| Compound | Symmetry | System | Functional | Surface energy [J/m²] |
|---|---|---|---|---|
| Ca$_{2}$ZnO$_{3}$ | Cmc2$_{1}$, orthorhombic | (110) face | DFT-r2SCAN | 0.90 |